First-principles data

Q: What does r²SCAN+rVV10 give for hexagonal perovskite Ba5Nb4O15 (0001) with a trigonal ZrSe2 (0001) overlayer?
A: The W_sep is 0.314 J/m2, the shortest interatomic distance across the interface is 3.36 Å and the interfacial dipole shift is 0.417 eV.

Q: What does r²SCAN+rVV10 give for trigonal BaZnO2 (01-12) with a cubic CsF (100) overlayer?
A: The W_sep is 0.550 J/m2, the shortest interatomic distance across the interface is 2.17 Å and the interfacial dipole shift is -1.83 eV.

Q: What does r²SCAN+rVV10 give for rhombohedral Bi2Te3 (0001) with a zinc-blende ZnTe (111)A overlayer, fit 2?
A: The W_sep is 0.358 J/m2, the shortest interatomic distance across the interface is 2.96 Å and the interfacial dipole shift is 0.373 eV.

Q: What does r²SCAN+rVV10 give for rhombohedral RbHoO2 (0001) with a cubic SrF2 (111) overlayer?
A: The W_sep is 0.154 J/m2, the shortest interatomic distance across the interface is 3.10 Å and the interfacial dipole shift is 0.194 eV.

Task: estimate the r²SCAN+rVV10 result for Im-3m Nb(110) on Fm-3m NaCl(100) (remark: this method failed a lab check: work of separation).
Answer: W_sep 0.420 J/m2

Task: estimate the r²SCAN+rVV10 result for tetragonal LuPO4 (100) with a hexagonal CdS (10-10) overlayer.
Answer: W_sep 0.342 J/m2, shortest interatomic distance across the interface 2.39 Å and interfacial dipole shift 0.688 eV

Task: estimate the r²SCAN+rVV10 result for ferroelectric orthorhombic HfO2 (100) with a hexagonal ZnO (10-10) overlayer, fit 2.
Answer: W_sep 1.45 J/m2, shortest interatomic distance across the interface 1.93 Å and interfacial dipole shift -0.845 eV

Q: What does r²SCAN+rVV10 give for Fm-3m Ir(100) on Pm-3m TiIr3(100), fit 2?
A: The W_sep is 7.66 J/m2, the shortest interatomic distance across the interface is 2.72 Å and the work function difference (Ir minus TiIr3) is 0.557 eV.

Task: estimate the r²SCAN+rVV10 result for hexagonal AlN (0001)A with a cubic Sc3InN (111) overlayer (remark: this method failed a lab check: work of separation).
Answer: W_sep 4.18 J/m2

Task: estimate the r²SCAN+rVV10 result for Pm-3m CoAl(110) on F-43m ZnS(110) (remark: this method failed a lab check: work of separation).
Answer: W_sep 1.25 J/m2

Q: What does r²SCAN+rVV10 give for Fddd TiSi2(111) on P42/mnm SnO2(100), fit 2 (remark: this method failed a lab check: work of separation)?
A: The W_sep is 2.37 J/m2.

Q: What does r²SCAN+rVV10 give for rock-salt MgO (100) with a cubic CaO (100) overlayer?
A: The W_sep is 0.473 J/m2, the shortest interatomic distance across the interface is 2.21 Å and the interfacial dipole shift is -0.521 eV.